First-principles data

r2SCAN+rVV10 gives HfCp(NMe2)3 adsorbed on Si0.5Ge0.5(100), with OH on each dimer's Si and H on its Ge, on alternate sides of the row (0.82 intact molecules per nm²) (remark: one random arrangement of the alloy) a shortest bond from adsorbate Hf to surface H of 2.76 Å, a minimum H-bond length, surface O-H···N (H···acceptor distance) of 1.58 Å, a largest Hf-N bond length change upon adsorption of 0.072 Å, a largest C-N bond length change upon adsorption of 0.018 Å and a largest Hf-C bond length change upon adsorption of -0.012 Å.